In4PSb3 in P3m1, fixed In4AsSb3 cell | vdW-DF | electronic DOS in a window of about ±0.2 eV centered on the Fermi energy 0.076 states/eV per atom
LiRhTe2 in P-3m1 | optB86b-vdW | electronic DOS in a window of about ±0.2 eV centered on the Fermi energy 0.317 states/eV per atom | Fermi velocity averaged over the Fermi surface 3.813 10⁵ m/s